DFT results

Calculations on BaCaZn2Si2 in P-3m1 (on the lattice of BaCaZn2Ge2) with r2SCAN yield a mean distance to the nearest neighbour of 2.787 Å and a mean distance from the Si site to its 3 nearest neighbours of 2.512 Å.